Formula & System & Theory & Remark & Result \\
\hline
the reaction SiOC(CH3)(CHC(CH3)(O))* → acac* + Si* on Ru(10-11) & acac: acetylacetonate & r²SCAN+rVV10//rev-vdW-DF2 & the same calculation in rev-vdW-DF2 missed its lab check & intrinsic activation energy of the surface step, from the adsorbed reactant 1.06 eV \\
F-transfer step from adsorbed MoF$_3$ to the Mo(110) surface, MoF$_3$* → MoF$_2$* + F* & - & optB88-vdW//rev-vdW-DF2 & the same calculation in rev-vdW-DF2 missed its lab check & intrinsic activation energy of the surface step, from the adsorbed reactant 0.33 eV \\
the reaction CH2CNH* → CHCNH* + H* on Rh(111) & - & r²SCAN+rVV10//rev-vdW-DF2 & the same calculation in rev-vdW-DF2 missed its lab check; the slab's lower magnetic state isn't used & intrinsic activation energy of the surface step, from the adsorbed reactant 0.72 eV; transition-state energy referenced to the vapor-phase reactant -1.98 eV \\